DFT results

Formula  Space group  System  Theory  Result
TaCo  Cmcm  (010) surface, 4.1 Å film  HSE  computed band gap 0.00 eV
cubic double perovskite Ba2ZnReO6  -  -  MS-B86bl  largest spin moment on one atom 0.780 μB
Y3ScO6  R-3, rhombohedral  Ni substituting for Sc (site 1 of 2), 1 in 4  r²SCAN+rVV10  net spin moment of the cell 3 μB; largest spin moment on one atom 2.062 μB
Hg3ZnSe2Te2  Pm  neutral Hg vacancy (site 1 of 3), 32-atom cell  r²SCAN  mean outward shift of the defect site's first shell of neighbours -0.303 Å; largest shift of a host atom 0.593 Å